Computed values

At the r²SCAN+SOC level, PdPtNi$_{2}$ (P4/mmm) shows a calculated band gap E$_{g}$ of 0.00 eV.